According to PET-MAD-S 1.6 (machine-learned potential), ordered PbSe$_{0.625}$S$_{0.125}$Te$_{0.25}$ [F222, No. 22] has a mean atomic volume of 31 Å3/atom.
At the r2SCAN meta-GGA level, Al$_{7}$Cu$_{4}$Co [Cmm2, No. 35] (P = 8 GPa) shows an average DOS within approximately ±0.4 eV of the Fermi level of 0.355 states/eV per atom.
At the r2SCAN meta-GGA level, Ti2SnSi3C6 [P1] shows a heat of formation of 0.4 eV atom⁻¹.
At the DFT (PBEsol) level, tetragonal TiCaO$_{3}$ (uniaxial strain ε = -0.75% along [110]) (remark: doubtful) shows a m$_{e}$* of 0.76 m0.
At the PET-MAD-S 1.6+D3(BJ) (machine-learned potential) level, Ga$_{2}$Te$_{5}$ [Cmc2$_{1}$, No. 36] shows a G$_{VRH}$ of 12.89 GPa, a polycrystalline Young's modulus (Hill) of 31.78 GPa and a Poisson's ratio ν$_{H}$ in the Hill approximation of 0.233.
According to rVV10, NbMoSeTe$_{3}$ [P3m1, No. 156] (with the lattice vectors of MoVSeTe$_{3}$) has a theoretical E$_{g}$ of 0.0 eV.
According to DFT (PBEsol), PbBaGe$_{2}$O$_{6}$ [Fm$\bar{3}$m, No. 225] has a heat of formation of -1.8 eV atom⁻¹.
According to PET-OMat-S (machine-learned potential), ZnPt$_{5}$ [P4/mmm, No. 123] has a heat of formation of -0.2 eV atom⁻¹.